| crystal | symmetry | case | theory | result |
|---|---|---|---|---|
| Fe5Ga7Y | Imm2 | - | r2SCAN+SOC | magnetocrystalline anisotropy constant 0.11 MJ/m³; magneto-crystalline anisotropy energy E_MCA 0.026 meV per magnetic atom; anisotropy field Ba 0.39 T; magnetic hardness parameter κ 0.52; upper limit of the energy product 102 kJ/m³ |
| Fe2Ga3La | Cmcm | - | r2SCAN+SOC | Fe orbital moment for magnetization along the a axis 0.058 Bohr magnetons |
| CoCr | Pm-3m | - | DFT (r2SCAN) | d ln M/d ln V 0.31; K 232 GPa |
| Pd6Au2Zn | C2/m | - | DFT (r2SCAN) | zz component of the Au electric-field-gradient tensor in its principal axis system -1.49 ×10²¹ V/m²; η of the EFG at Au 0.84; absolute value of eQV_zz/h at the gold nucleus 19.7 MHz; highest pure quadrupole resonance frequency of gold 11.0 MHz |
| BInIrNi2 | P4/mmm | - | DFT (r2SCAN) | zz component of the Ir electric-field-gradient tensor in its principal axis system -23.7 ×10²¹ V/m²; η of the EFG at Ir 0.00 |
| CuIn3Sb2Te2 | P-4m2 | - | GW (G0W0 from HSE06) | computed Eg 0.63 eV |
| EuF4Mg | Cmcm | - | r2SCAN+SOC | Eu orbital moment for magnetization along the a axis 0.004 Bohr magnetons; Eu orbital magnetic moment (spin quantization axis along c) 0.005 Bohr magnetons |
| Ca2CoO6Ru | P-1 | - | r2SCAN+U | cell volume per atom 11.2 Å^3/atom |
| FeGaRu2 | P4/mmm | - | r2SCAN+SOC | Ru orbital magnetic moment (spin quantization axis along c) 0.010 Bohr magnetons; Fe orbital magnetic moment (spin quantization axis along c) 0.060 Bohr magnetons; Ru orbital moment for magnetization along the a axis 0.001 Bohr magnetons; Fe orbital moment for magnetization along the a axis 0.057 Bohr magnetons |
| Ge2MnS6Sr | C2/c | - | r2SCAN+SOC | orbital moment μL of Mn for b-axis magnetisation 0.006 Bohr magnetons; μ_orb of Mn (spins ∥ [1 0 −0.27]) 0.005 Bohr magnetons |
| Co8Ga | I4/mmm | - | r2SCAN+SOC | magnetocrystalline anisotropy constant 0.0078 MJ/m³; magneto-crystalline anisotropy energy E_MCA 0.0006 meV per magnetic atom |
| UAu2In | Fm-3m | - | DFT (PBEsol) | plasma energy ħω_p per spin 1.5 eV; DOS at EF per spin channel 0.94 per eV per atom; λep in each spin channel 0.27; spin-resolved λtr (either spin channel) 0.34 |
| ScGeSbO6 | P42nm | W on Sb's site | r2SCAN with HSE06 band edges | (1+/0) level relative to the valence band maximum 2.93 eV; (1+/0) level's depth below the conduction band minimum 0.86 eV |
| InLiO8Rh4 | F-43m | - | GW (G0W0 from r2SCAN) | computed Eg 1.94 eV |
| La2RuAuIn | P21/m | - | DFT (r2SCAN) | zz component of the Au electric-field-gradient tensor in its principal axis system 20.7 ×10²¹ V/m²; η of the EFG at Au 0.96 |
| CrO9Sr3V2 | P-3m1 | - | hybrid DFT (HSE06) | computed Eg 0.84 eV |